Calculated properties

The reaction Ru(chd)(CO)3 → Ru(chd)(CO)2* + CO (Ru(chd)(CO)3 = tricarbonyl(1,3-cyclohexadiene)ruthenium) on amorphous SiO2 with 4.1 OH per nm² (1.45 nm² cell, gas at 10 Pa) was studied in transition-state theory on HSE06-D3(BJ)//r2SCAN+rVV10 (remark: r2SCAN+rVV10 missed its lab check on sticking probabilities; a lower path may exist; one patch of a glass that a learned potential made; the slab has a lower form; with estimated vibrations), where its log10 of the net rate per site in s⁻¹, ignoring competing reactions (150 °C) equals -10.4, its log10 of the net rate per site in s⁻¹, ignoring competing reactions (250 °C) equals -8.5, its log10 of the net rate per site in s⁻¹, ignoring competing reactions (350 °C) equals -7.2 and its log10 of the net rate per site in s⁻¹, ignoring competing reactions (450 °C) equals -6.2.
An O atom (bonded to 2 In and 1 Zn; 3.01 Å from the defect) at an O vacancy holding one H (charge -1; as H on metal; the missing O was bonded to 2 In and 1 Ga; nearest metals Ga at 1.6 Å, In at 2.1 Å, In at 2.7 Å, Ga at 3.5 Å and Ga at 3.6 Å) in non-crystalline InGaZnO$_4$ formed by cooling at 270 kelvin per picosecond was studied in HSE06 on r2SCAN geometries (remark: such values missed their lab check; a learned potential made the glass; it may ionize in a larger cell; metals trap two of the electrons, and in HSE06 such forms are almost never as stable as charge +1), where its quadrupole coupling C_Q of ¹⁷O equals 5.75 MHz.
a freestanding (101)-oriented HfO$_2$ thin film 8 cation layers thick, cut from the ferroelectric orthorhombic Pca2_1 phase (c as the polar axis, uptake of 1 NH$_3$ per surface in a 36 Å² cell) was studied in one-shot HSE06 on r2SCAN+rVV10 orbitals and geometries (remark: not checked against measurements; includes the effect of the field from its faces' net charge; it may have no barrier to the lower form; only metastable), where its excess energy per surface area (mean of both faces, relative to the crystal and free NH3 at 0 K) equals 1.193 J/m², its energy relative to the bulk monoclinic (P21/c) phase and free NH3 at 0 K equals 410.7 meV per cation and its energy change from the bare film (per NH3 taken up, negative if favorable) equals -1.677 eV.
Within optB88-vdW//rev-vdW-DF2, NH$_2$NH(ads) on Ru(0001) with an initial EtCp coverage of 1.9 per nm² (periodic surface cell of 1.59 square nanometres) (remark: the same calculation in rev-vdW-DF2 missed its lab check on clean surfaces) is found to have a formation energy (against NH3(g) and H2(g)) of 0.46 eV.